Simulation summary

Q: What does r²SCAN on HSE06 geometries give for Y(La)–Al(La) in hexagonal lanthanum oxide (charge -1, spin 1/2, about Cs symmetry, nucleus: La with 7 O at 2.34 to 2.74 Å, 3.98 Å from the atom with the most spin, mean of 2 alike) (remark: the isotropic part lacks core polarization)?
A: The isotropic hyperfine constant a_iso of ¹³⁹La is 20.2 MHz and the b(¹³⁹La) (A∥ = a_iso + 2b) is -0.42 MHz.